First-principles data

Formula; Symmetry; Case; Functional; Result
V3CrNi12 intermetallic; #123; -; r2SCAN; net magnetic moment μ 0.3 μB/atom
CaGa2Sn; P4/mmm; -; r2SCAN; "shear modulus of elasticity 20.5 GPa; modulus of elasticity 54.1 GPa; Poisson coefficient 0.32; crystallographic density Dx 5.58 g/cm3; bulk modulus B 49.7 GPa; universal anisotropy factor AU 0.20"
lanthanum nickel platinum boride LaNi2PtB; #74; -; r2SCAN; "mean atoms-in-molecules (AIM) basin volume for La 21.2 Å3; mean atoms-in-molecules (AIM) basin volume for Ni 13.5 Å3; mean atoms-in-molecules (AIM) basin volume for Pt 22.5 Å3; mean atoms-in-molecules (AIM) basin volume for B 7.7 Å3"
MnSbSe2Br; #62; 121Sb Mössbauer spectrum; r2SCAN+rVV10; "Sb IS vs. InSb -6.11 mm/s; antimony nuclear quadrupole coupling e²Qq 7.70 mm/s; electric field gradient (EFG) Vzz at antimony nuclei -17.6 ×10²¹ V/m²; quadrupole asymmetry parameter for antimony 0.06"
C8H8AgN3O3; P-1; -; r2SCAN+rVV10; incompressibility 22 GPa
lanthanum plutonium chloride LaPuCl6; #174; -; r2SCAN+rVV10; me* 14.00 m0
Cu5PS4Cl2; #38; -; r2SCAN; "distance between the nearest phosphorus and sulfur atoms 2.07 Å; distance between the nearest copper and sulfur atoms 2.26 Å; distance between the nearest copper and chlorine atoms 2.39 Å"
La4AuTe3; Cmmm; -; r2SCAN+rVV10; enthalpy of formation -1.6 eV per atom
CaPdSb; P-6m2; -; r2SCAN; Fermi-level DOS including spin-orbit effects 0.35 per eV per atom
MnCoSn; Pmmn; -; r2SCAN; "mean net atomic charge of Mn from Bader analysis 0.51 e; mean net atomic charge of Co from Bader analysis -0.47 e; mean net atomic charge of Sn from Bader analysis -0.03 e"
Zr4IrGa intermetallic; #97; -; r2SCAN; DOS(EF) 0.72 per eV per atom
Ti6Si2S; #189; -; r2SCAN; "mean atoms-in-molecules (AIM) basin volume for Ti 11.8 Å3; mean atoms-in-molecules (AIM) basin volume for Si 22.9 Å3; mean atoms-in-molecules (AIM) basin volume for S 19.1 Å3"